At the PBEsol ΔSCF on r2SCAN+rVV10 geometries level, a Cl atom (bonded to Al; accepting an H bond from O) of intact adsorbed AlMe2Cl on O-terminated TiN(111) (1 ML of O on the sites of the next N layer, with H on one third of the O atoms) (adsorbate coverage of 1.08 per nm²) (remark: its lab check passed, but had no case like this; an idealized termination; the hole is probably overscreened in this small cell) shows an E$_B$(Cl 2p3/2) (E$_F$ = 0, calibrated to one experimental line) of 199.08 eV. At the HSE06 ΔSCF on r2SCAN+rVV10 geometries level, a Cl atom (in Cl2MoO; bonded to Mo; one of 2 alike) of reacted MoO2Cl2 (split into Cl2MoO (on N) and O (on Si)) on (NH$_2$ + H)/Si(100)-(2×1) (one pair per dimer, all NH$_2$ on one side of the row) (adsorbate coverage of 0.85 per nm²) (remark: its lab check passed, but had no case like this; other products may be lower) shows an E$_B$(Cl 2p3/2) (adsorbate-free surface E$_{vac}$ = 0, calibrated to one experimental line) of 201.52 eV. At the RPBE ΔSCF on r2SCAN+rVV10 geometries level, a Cl atom (bonded to Hf, and to Ru of the surface; one of 3 alike) of intact adsorbed HfCl4 on bare Ru(0001) (coverage 0.99 per nm²) (remark: its lab check passed, but had no case like this) shows an E$_B$(Cl 2p3/2) (E$_F$ = 0, calibrated to one experimental line) of 198.60 eV. At the PBEsol ΔSCF on r2SCAN+rVV10 geometries level, a Cl atom (no bond to the surface; accepting 3 H bonds from O) of reacted SiMe3Cl (split into C3H9Si (on O) and Cl (with no bond to the surface)) on amorphous Al$_2$O$_3$ bearing 7.2 OH groups per square nanometer (adsorbate coverage of 0.90 per nm²) (remark: its lab check passed, but had no case like this; one small patch, and a learned potential made the glass; the surface is metastable, as it has a lower form; other products may be lower) shows an E$_B$(Cl 2p3/2) (adsorbate-free surface E$_{vac}$ = 0, calibrated to one experimental line) of 203.23 eV. According to PBEsol ΔSCF on r2SCAN+rVV10 geometries, a Cl atom (bonded to B; one of 3 alike) of intact adsorbed BCl3 on SiO$_2$(0001) (α-quartz, 9.7 geminal silanols/nm²) (adsorbate coverage of 0.70 per nm²) (remark: its lab check passed, but had no case like this) has an E$_B$(Cl 2p3/2) (adsorbate-free surface E$_{vac}$ = 0, calibrated to one experimental line) of 204.85 eV. At the r2SCAN ΔSCF on r2SCAN+rVV10 geometries level, a Cl atom (bonded to 3 Ir of the surface) of reacted Si2Cl6 (split into Cl2Si (on Ir), Cl3Si (on Ir) and Cl (on Ir)) on bare Ir(111) (coverage 0.98 per nm²) (remark: its lab check passed, but had no case like this; other products may be lower) shows an E$_B$(Cl 2p3/2) (E$_F$ = 0, calibrated to one experimental line) of 198.70 eV. According to r2SCAN ΔSCF on r2SCAN+rVV10 geometries, a Cl atom (in Cl4W; bonded to W, and to Mo of the surface; one of 2 alike) of the adsorbed product of the step WCl5 → WCl4* + Cl* on adsorbate-free Mo(110) (adsorbate coverage of 0.89 per nm²) (remark: its lab check passed, but had no case like this; the product may have lower forms) has an E$_B$(Cl 2p3/2) (E$_F$ = 0, calibrated to one experimental line) of 199.04 eV. At the HSE06 ΔSCF on r2SCAN+rVV10 geometries level, a Cl atom (bonded to Mo, and to Hf of the surface; one of 2 alike) of intact adsorbed MoO2Cl2 on clean m-HfO$_2$($\bar{1}$11) (adsorbate coverage of 0.76 per nm²) (remark: its lab check passed, but had no case like this) shows an E$_B$(Cl 2p3/2) (adsorbate-free surface E$_{vac}$ = 0, calibrated to one experimental line) of 203.95 eV. According to PBEsol ΔSCF on r2SCAN+rVV10 geometries, a Cl atom (in Cl2HOZr; bonded to Zr; accepting an H bond from O; one of 2 alike) of the adsorbed product of the step O-ZrCl3* + H2O → O-ZrCl2(OH)* + HCl (earlier: ZrCl4 binds at O-H and loses Cl as HCl) on amorphous InGaZnO$_4$ bearing 6.9 OH groups per square nanometer (adsorbate coverage of 0.86 per nm²) (remark: its lab check passed, but had no case like this; one small patch, and a learned potential made the glass; the surface is metastable, as it has a lower form; the product may have lower forms) has an E$_B$(Cl 2p3/2) (adsorbate-free surface E$_{vac}$ = 0, calibrated to one experimental line) of 202.92 eV. At the HSE06 ΔSCF on r2SCAN+rVV10 geometries level, a Cl atom (bonded to Al; accepting an H bond from O; one of 3 alike) of intact adsorbed AlCl3 on MgO(111) (hydroxylated, bridging OH: 13.1 nm⁻²) (adsorbate coverage of 1.09 per nm²) (remark: its lab check passed, but had no case like this) shows an E$_B$(Cl 2p3/2) (adsorbate-free surface E$_{vac}$ = 0, calibrated to one experimental line) of 200.42 eV. At the RPBE ΔSCF on r2SCAN+rVV10 geometries level, a Cl atom (in Cl2Sn; bonded to Sn, and to Ru of the surface) of reacted SnCl4 (split into Cl2Sn (on Ru) and 2 × Cl (on Al and Ru)) on clean RuAl(110) surface (adsorbate coverage of 1.00 per nm²) (remark: its lab check passed, but had no case like this; other products may be lower) shows an E$_B$(Cl 2p3/2) (E$_F$ = 0, calibrated to one experimental line) of 198.38 eV. According to RPBE ΔSCF on r2SCAN+rVV10 geometries, a Cl atom (in Cl2MoO; bonded to Mo, and to 2 W of the surface) of the adsorbed product of the step MoO2Cl2 → MoOCl2* + O* on adsorbate-free W(110) (adsorbate coverage of 0.88 per nm²) (remark: its lab check passed, but had no case like this; the product may have lower forms) has an E$_B$(Cl 2p3/2) (E$_F$ = 0, calibrated to one experimental line) of 199.00 eV.